Simulation summary

- GeSe2 with an amorphous structure, reaction Ge-Se + H2O → Ge-OH + H-Se of one molecule with one Ge-Se bond, at one 2.41 Å bond picked for a low transition state, with the attacked Ge bonded to 4 Se, and the leaving Se to 2 Ge at an angle of 108° to the bond, in the product: r2SCAN+rVV10 (remark: a learned potential made the glass) internuclear distance r between the attacked germanium and the leaving selenium 4.32 Å, Ge–O_mol distance at the attacked Ge 1.80 Å, interatomic distance between the reacting molecule's O and the migrating H 1.84 Å, Se(leaving)–H(transferred) distance 1.50 Å